r²SCAN+rVV10 run on HgAlSiSb3 (Pm) finished: atomic volume = 27.8 Å^3/atom